Simulation summary

formula	space group	case	theory	remark	result
SiAsTe3	R-3, rhombohedral	substitutional I impurity at the Te site	DD-RSH-CAM	further charges may be stable	ε(+/−) − Ev 0.90 eV; Ec − ε(+/−) 0.05 eV
WSi2O6(110) surface	C2/c, monoclinic	outermost layer O, subsurface WO, from the bulk band edges	HSE06	-	ionization potential 5.2 eV